Calculated properties

the L10 FePt(110) surface (9.5 Å thin film) was studied in DFT (LDA), where its net spin moment equals 1.63 μB per atom.
Within BLYP, the B20 MnSi(001) surface (8.9 Å thin film) is found to have a net spin moment of 0.76 μB per atom.
Within DFT-PBE, FeCoPt2 (space group Pmmm) (remark: doubtful: the run may have ended in a false, metastable or unconverged electronic or spin state) is found to have a net spin moment of 0.54 μB per atom.
AlFeF5 (space group Immm, orthorhombic) was studied in DFT-PBEsol, where its net spin moment equals 0.57 μB per atom.
Within vdW-DF-C09, the NiPdMn2(110) surface (space group P4/mmm, tetragonal) (6.1 Å thin film) is found to have a net spin moment of 2.21 μB per atom.
A (001)-cut slab of FeNi (~9 Å slab cut parallel to {10-10} of the hexagonal parent structure, with Cu occupying the outermost Fe sites) was studied in DFT-PBEsol, where its net spin moment equals 0.90 μB per atom.
Within WC, a (110)-cut slab of CoFe (thickness ≈ 10 Å, Ti substituted for the outermost Co) (remark: doubtful) is found to have a net spin moment of 1.42 μB per atom.
TiNbO4 (space group P21/c) was studied in DFT-PBE (remark: doubtful), where its net spin moment equals 0.00 μB per atom.
Ni2PtCoMo4 (space group P4/mmm, tetragonal) was studied in DFT (LDA), where its net spin moment equals 0.00 μB per atom.
Within PW91, Co6Fe4NiPt (space group Fmm2) is found to have a net spin moment of 1.77 μB per atom.
Within DFT-r2SCAN, the (10-10) surface of CrF3 (space group R-3c) (5.7 Å film) is found to have a net spin moment of 0.75 μB per atom.
Within DFT-PBE, the NiFe5(11-20) surface (space group R-3m, rhombohedral) (7.8 Å thin film) is found to have a net spin moment of 2.34 μB per atom.
the Ni4Pt3(100) surface (space group C2/m, monoclinic) (5.3 Å thin film) was studied in DFT-PBE, where its net spin moment equals 0.60 μB per atom.
A two-dimensional (2D) nanosheet of SnVSe4 (space group P2/m, monoclinic) (1 monolayer) was studied in DFT-PBE (remark: doubtful), where its net spin moment equals 0.16 μB per atom.
A (010)-cut slab of MnCrAs2 (roughly 12 angstroms thick, using the ordered phase's crystallographic axes, outermost chromium atoms replaced by molybdenum) was studied in DFT-PBEsol, where its net spin moment equals 0.66 μB per atom.
CoPtNi (space group P4/nmm) was studied in DFT-PBEsol, where its net spin moment equals 0.89 μB per atom.
Within DFT-PBE, Bi4Pt4Gd3La (space group P-43m, cubic) is found to have a net spin moment of 1.75 μB per atom.
MnSSe (space group P2/m, monoclinic) was studied in DFT (LDA), where its net spin moment equals 0.87 μB per atom.
the VHfSe4(001) surface (space group P2_1/c, monoclinic) (11.9 Å thin film) was studied in DFT-r2SCAN, where its net spin moment equals 0.17 μB per atom.
Within DFT-PBE, the AgCo(110) surface (space group P4/nmm, tetragonal) (3.9 Å thin film) is found to have a net spin moment of 0.93 μB per atom.
Within DFT-PBE, NiFe3O4 (space group Pm-3m, cubic) is found to have a net spin moment of 1.75 μB per atom.
Within DFT (LDA), NbVO4 (space group Pmn2_1, orthorhombic) is found to have a net spin moment of 0.26 μB per atom.
the CuRbBr3(010) surface (space group Pbcn, orthorhombic) (12.2 Å thin film) was studied in DFT-PBEsol (remark: not the ground state), where its net spin moment equals 0.18 μB per atom.
the TaCrO4(110) surface (space group I4_1md, tetragonal) (7.0 Å thin film) was studied in DFT-r2SCAN, where its net spin moment equals 0.50 μB per atom.
In2VMn3B4 (space group Cm, monoclinic) was studied in DFT-PBE, where its net spin moment equals 0.29 μB per atom.
the Fe2MnSi(110) surface (space group Fm-3m, cubic) (7.8 Å thin film) was studied in DFT (LDA) (remark: doubtful), where its net spin moment equals 0.52 μB per atom.
Within DFT-PBEsol, VTiNbTaSe8 (space group P-1, triclinic) is found to have a net spin moment of 0.18 μB per atom.
Within r2SCAN+rVV10, the (100) surface of ThFe2CSi (space group Cmcm) (5.8 Å film) is found to have a net spin moment of 0.60 μB per atom.
Within DFT-PBEsol, the L12 Pt3V(111) surface (4.5 Å thin film) is found to have a net spin moment of 0.03 μB per atom.
A (001)-cut slab of MnMgGe (thickness ≈ 13 Å, Al substituted for the outermost Mg) was studied in DFT-PBEsol, where its net spin moment equals 0.70 μB per atom.
Within DFT-PBEsol, the FeCuSe2(11-20) surface (space group P3m1, trigonal) (5.9 Å thin film) is found to have a net spin moment of 0.59 μB per atom.
Within DFT-PBE, a (110)-cut slab of PtMnSb (thickness ≈ 11 Å, Sc substituted for the outermost Mn) is found to have a net spin moment of 0.82 μB per atom.